The etch step (*O)2SiF2 + MeOH(g) → (*O)SiF2(OCH3) + *OH (MeOH breaking the Si-O back bond) on hydroxylated α-quartz SiO₂(0001) (9.7 geminal silanols/nm²) (1.44 nm² cell) was studied in r²SCAN+rVV10 (remark: charges from the smooth valence density), where its q_Bader(reacting Si) at the TS equals 3.27 e and its q_Bader(reacting H) at the TS equals 0.66 e.